DFT results

Q: What does r²SCAN+rVV10 give for Cu4Zn3Ga2 in P4/mmm, tetragonal?
A: The net magnetization is 0.00 Bohr magnetons per atom.

Task: estimate the r2SCAN result for CaPt2Ge2 in P4/nmm.
Answer: net magnetization 0.00 Bohr magnetons per atom

Q: What does r²SCAN+U give for MgTi5O10 in P21, monoclinic?
A: The net magnetization is 0.00 Bohr magnetons per atom.

Task: estimate the r2SCAN result for Fe6SiB2 in Immm, orthorhombic.
Answer: net magnetization 1.51 Bohr magnetons per atom

Task: estimate the r²SCAN+rVV10 result for AgMgInSe3 in Cm, monoclinic.
Answer: net magnetization 0.00 Bohr magnetons per atom

Q: What does HSE06 give for Ba3GeO in Pnma, orthorhombic?
A: The net magnetization is 0.00 Bohr magnetons per atom.

Q: What does PBEsol give for SrTi2Bi2O in P4/mmm, tetragonal?
A: The net magnetization is 0.00 Bohr magnetons per atom.

Task: estimate the r²SCAN+rVV10 result for NaZn2InTe4 in I-42m, tetragonal.
Answer: net magnetization 0.00 Bohr magnetons per atom

Task: estimate the r²SCAN+rVV10 result for RbNa2Au3Bi2 in R-3m.
Answer: net magnetization 0.00 Bohr magnetons per atom

Q: What does r²SCAN+U give for MnSn2O6 in P42/mnm?
A: The net magnetization is 0.33 Bohr magnetons per atom.

Q: What does HSE06 give for Li2Se2 in P63/mmc?
A: The net magnetization is 0.00 Bohr magnetons per atom.

Task: estimate the r²SCAN+U result for FeGeO3 clinopyroxene in C2/c.
Answer: net magnetization 0.00 Bohr magnetons per atom

Task: estimate the r²SCAN+rVV10 result for Ra2BiFeS5 in Pnma, orthorhombic.
Answer: net magnetization 0.00 Bohr magnetons per atom

Task: estimate the r2SCAN result for CaIrSn in Pnma, orthorhombic.
Answer: net magnetization 0.00 Bohr magnetons per atom

Q: What does r2SCAN give for In11Sb3O24 in P1?
A: The net magnetization is 0.00 Bohr magnetons per atom.

Task: estimate the HSE06 result for KLaO2 in R-3m, rhombohedral.
Answer: net magnetization 0.00 Bohr magnetons per atom

Q: What does r2SCAN give for TiNb5C6 in C2/m, monoclinic?
A: The net magnetization is 0.00 Bohr magnetons per atom.

Task: estimate the r²SCAN+rVV10 result for Nb2Te3 in P21/m, monoclinic.
Answer: net magnetization 0.00 Bohr magnetons per atom

Q: What does r2SCAN give for BiBe26Se27 in F-43m, cubic?
A: The net magnetization is 0.00 Bohr magnetons per atom.

Task: estimate the r2SCAN result for Mg16Co15Ge16As in I-42m, tetragonal.
Answer: net magnetization 0.00 Bohr magnetons per atom

Q: What does r2SCAN give for Co2Si in Pnma, orthorhombic?
A: The net magnetization is 0.51 Bohr magnetons per atom.

Task: estimate the r2SCAN result for CuAl24B7N32 in P1 (remark: the magnetic order is undecided).
Answer: net magnetization 0.03 Bohr magnetons per atom

Task: estimate the r2SCAN result for Mg3Si4O10F2 in P-1.
Answer: net magnetization 0.00 Bohr magnetons per atom

Task: estimate the r2SCAN result for BeHgSi2P4 in I-4.
Answer: net magnetization 0.00 Bohr magnetons per atom